Computed values

r2SCAN meta-GGA predicts that NbSiC2 (#160) has a ΔE_f of 0.02 eV atom⁻¹.

DFT (PBEsol) predicts that PtRuMoTi (#40) has a ΔE_f of -0.34 eV atom⁻¹.

HSE06 hybrid DFT predicts that InAu3Sb2 (#139) (remark: doubtful: it includes the strain energy of another functional's geometry) has a ΔE_f of -0.06 eV atom⁻¹.

r2SCAN+D3(BJ)-ATM predicts that Fr2PI5 (#107) has a ΔE_f of -1.12 eV atom⁻¹.

SOGGA11 gives LiSrBi (P63/mmc) a ΔE_f of -1.03 eV atom⁻¹.

SOGGA11 predicts that RhAg2O2F (#164) has a ΔE_f of -0.34 eV atom⁻¹.

PET-OMat-S (machine-learned potential) gives RuLa2Ca (#123) a ΔE_f of -0.08 eV atom⁻¹.

PET-MAD-S 1.6 (machine-learned potential) gives MgCdHgZnTe4 (Pm) a ΔE_f of -0.61 eV atom⁻¹.

DFT-LDA predicts that InAgCa2 (#225) has a ΔE_f of -0.45 eV atom⁻¹.

r2SCAN meta-GGA gives In3AsSb2 (#156) a ΔE_f of -0.27 eV atom⁻¹.

DFT (PBEsol) gives AuInBi (P63mc) a ΔE_f of -0.07 eV atom⁻¹.

HSE06 hybrid DFT predicts that NaLi2F3 (I4/mmm) has a ΔE_f of -2.88 eV atom⁻¹.